Computed values

Compound, Space group, System, Method, Result, lab value
In2Lu6N, Fm-3m, -, PET-OMat-S (machine-learned potential), lowest zone-center optical phonon frequency (negative if imaginary) 43.65 cm⁻¹, -
ZnMg4S5, R-3m, -, DFT (PBEsol), lowest zone-center optical phonon frequency (negative if imaginary) 79.75 cm⁻¹; E_onset (α = 10 μm⁻¹) 3.678 eV; power reflection coefficient at 589 nm 22.01 %; optical constant n at 589 nm 2.767; absorption index k at 589 nm 0.000; optical constant n at 193 nm 2.443, -
Mg5Cd2S7, R3m, -, MACE-MPA-0 (machine-learned potential), lowest zone-center optical phonon frequency (negative if imaginary) 26.13 cm⁻¹, -
Ni7Fe2, P-62m, -, EAM (force field), lowest zone-center optical phonon frequency (negative if imaginary) -80.03 cm⁻¹, -
Co2Ti3ZrSi2, Pm, -, PET-OMat-S (machine-learned potential), lowest zone-center optical phonon frequency (negative if imaginary) 112.7 cm⁻¹, -
Ni3Pt4Pd2Fe3, P2/m, -, EAM (force field), lowest zone-center optical phonon frequency (negative if imaginary) 51.23 cm⁻¹, -
HgPbS2, P3m1, -, DFT (PBEsol), lowest zone-center optical phonon frequency (negative if imaginary) 33.91 cm⁻¹, -
Zn5Se4Te, I4/mmm, -, DFT (PBEsol), lowest zone-center optical phonon frequency (negative if imaginary) -31.55 cm⁻¹; power reflection coefficient at 589 nm 36.27 %; optical constant n at 589 nm 3.922; absorption index k at 589 nm 0.626; optical constant n at 193 nm 1.119; absorption index k at 193 nm 1.983, -
NiCo2Mo, P4/mmm, -, vdW-DF-C09, lowest zone-center optical phonon frequency (negative if imaginary) 143.5 cm⁻¹, -
HgMg3S4, R3m, -, GAM, lowest zone-center optical phonon frequency (negative if imaginary) 35.41 cm⁻¹; mean electronic dielectric constant ε∞ 4.608; static refractive index n(0) averaged over directions 2.147, -
AuPtCa2, Amm2, uniaxial strain ε = +1.2% along [100], DFT (r2SCAN), lowest zone-center optical phonon frequency (negative if imaginary) 66.84 cm⁻¹, -
ZrAl2CaO6, R32, -, DFT (PBEsol), lowest zone-center optical phonon frequency (negative if imaginary) -197.0 cm⁻¹, -
Cu6Ni2Co3Rh, I4/mmm, -, DFT (r2SCAN), lowest zone-center optical phonon frequency (negative if imaginary) 81.67 cm⁻¹, -
Al2Ni, Fm-3m, at the lattice parameters of NiSi2, DFT (PBEsol), lowest zone-center optical phonon frequency (negative if imaginary) 348.4 cm⁻¹, -
Al2ZnLaGe, I4mm, -, PET-OMAD-S (machine-learned potential), lowest zone-center optical phonon frequency (negative if imaginary) 83.54 cm⁻¹, -
InAgAu2, I4/mmm, -, DFT (PBEsol), lowest zone-center optical phonon frequency (negative if imaginary) 64.51 cm⁻¹, -
Li5SbO4, C2/m, -, MACE-MPA-0 (machine-learned potential), lowest zone-center optical phonon frequency (negative if imaginary) -211.6 cm⁻¹, -
BaFCl, P4/nmm, -, DFT (PBEsol), lowest zone-center optical phonon frequency (negative if imaginary) 80.78 cm⁻¹; mean electronic dielectric constant ε∞ 3.072; static refractive index n(0) averaged over directions 1.753; optical anisotropy Δn (ne − no) -0.013, "refractive index = 1.64 (tetragonal, at 589 nm)"
C10H10AuN2Se8, P-1, -, rVV10, lowest zone-center optical phonon frequency (negative if imaginary) 22.52 cm⁻¹, -
Ga12Zr, Fm-3m, -, DFT (r2SCAN), lowest zone-center optical phonon frequency (negative if imaginary) -87.79 cm⁻¹, -
LaMn2In2B, P4/mmm, -, PET-OMat-S (machine-learned potential), lowest zone-center optical phonon frequency (negative if imaginary) 85.18 cm⁻¹, -
ZrAg2Rb2Se4, C222, -, PET-MAD-S 1.6 (machine-learned potential), lowest zone-center optical phonon frequency (negative if imaginary) 30.87 cm⁻¹, -
RuZr3Si3, C2/m, -, PET-OMat-S (machine-learned potential), lowest zone-center optical phonon frequency (negative if imaginary) 92.15 cm⁻¹, -
SnMg4SiO8, P3m1, -, SevenNet-l3i5+D3(BJ) (machine-learned potential), lowest zone-center optical phonon frequency (negative if imaginary) 84.93 cm⁻¹, -
Pb4AgAuNi2, P2/m, -, hybrid DFT (HSE06), lowest zone-center optical phonon frequency (negative if imaginary) 36.44 cm⁻¹, -
AlCuCoTi, F-43m, -, EAM (force field), lowest zone-center optical phonon frequency (negative if imaginary) 163.2 cm⁻¹, -
Ga2MgTe4, I422, -, DFT (PBEsol), lowest zone-center optical phonon frequency (negative if imaginary) -93.26 cm⁻¹; power reflection coefficient at 589 nm 46.11 %; optical constant n at 589 nm 4.453; absorption index k at 589 nm 1.822; optical constant n at 193 nm 1.211; absorption index k at 193 nm 2.291, -
C7H3F2N, P21/m, at 2 GPa, HSE06+D3(BJ), lowest zone-center optical phonon frequency (negative if imaginary) 42.45 cm⁻¹, -
Ag7Al, Fmmm, -, SevenNet-0 (machine-learned potential), lowest zone-center optical phonon frequency (negative if imaginary) 45.86 cm⁻¹, -
AlCr4N3, P6_3/mmc, -, MACE-MPA-0 (machine-learned potential), lowest zone-center optical phonon frequency (negative if imaginary) 45.83 cm⁻¹, -
Mo3Al4, I4/mmm, -, PET-OMat-S (machine-learned potential), lowest zone-center optical phonon frequency (negative if imaginary) 112.6 cm⁻¹, -
YCo2Sb2, I4/mmm, -, DFT (r2SCAN), lowest zone-center optical phonon frequency (negative if imaginary) 74.27 cm⁻¹, -